MACE-MPA-0 (machine-learned potential) run on NaBiSn2O6 (R3) finished: ΔH_f = -1.7 eV atom⁻¹
LDA run on Ga6Al2P7As (P3m1), neutral Ga vacancy (site 5 of 6), 48-atom host supercell (remark: doubtful) finished: computed max. energy gap near E_F = 0.674 eV
PBEsol run on AgCu2Sn (Pmn21), (100) surface, thickness t = 4.4 Å finished: surface formation energy = 0.9 J/m2
WC run on Si7C (P-43m) finished: incompressibility = 107 GPa